At the LAK on r²SCAN geometries level, an O atom (bonded to 1 In, 1 Ga and 1 Zn; 2.79 Å from the defect) at an O vacancy holding one H (charge -1; as H on metal; the missing O was bonded to 1 In and 2 Ga; nearest metals Ga at 1.6 Å, In at 2.3 Å, Ga at 2.6 Å, Zn at 3.5 Å and Ga at 3.5 Å) in amorphous InGaZnO4 of low density (5.53 g/cm³) (remark: such values missed their lab check; a learned potential made the glass; metals trap two of the electrons, and in HSE06 such forms are almost never as stable as charge +1; includes a lasting rearrangement of the glass) shows a quadrupole coupling C_Q of ¹⁷O of 4.39 MHz.